Simulation summary

crystal & symmetry & system & theory & remark & result & observed \\
\hline
Sc$_{2}$IrIn & Fm-3m & - & r2SCAN+rVV10 & - & rigidity modulus 42 GPa; Young's modulus 113 GPa & - \\
KBa3O2 & Pmmn & - & r²SCAN & - & V/N 47 Å³ per atom & - \\
Sn$_{2}$Bi & R-3m & - & r²SCAN & - & magnetic moment per atom 0.0 μ_B/atom & - \\
silicon carbide (SiC) & Pnnm & start: r²SCAN, carriers: holes & G₀W₀@r2SCAN, with spin-orbit coupling where it matters, at 300 K & - & hole DOS effective mass (G0W0) 1.61 m_0 & - \\
LiGe & I4$_{1}$/amd & (116) slab & r²SCAN & - & work function Φ 3.0 eV & - \\
HgP$_{2}$ & P6$_{3}$/mmc & - & HSE & - & computed band gap 0.5 eV & - \\
BaLaCu$_{2}$O$_{6}$ & Fm-3m & (211) slab & r²SCAN & - & E$_{surf}$ 1.2 J m-2 & - \\
Li$_{3}$SrC$_{16}$(BO$_{3}$) & P-6m2 & - & r²SCAN & - & E$_{f}$ -0.7 eV atom⁻¹ & - \\
HgSbTeO$_{6}$ & P312 & - & r2SCAN+rVV10 & - & rigidity modulus 25 GPa; Young's modulus 68 GPa & - \\
Ca$_{2}$AgNi$_{2}$V$_{2}$O$_{8}$(AsO$_{4}$) & I4$_{1}$/acd & - & r2SCAN+U & the magnetic order is undecided & largest atom-resolved magnetic moment 1.70 μ_B; J$_{s}$ 0.20 T; energy change from FM to the most stable non-FM ordering 0.0 meV per magnetic atom & - \\
Ag$_{2}$MgSnSe$_{4}$ & I-4 & - & HSE & - & computed band gap 1.3 eV & - \\
SnWO4 & P21/m & - & r2SCAN+rVV10 & - & computed E$_{g}$ (direct) 3.26 eV & SnWO4 (β, P213): optical gap = 2.91 eV (powder, microcubes) \\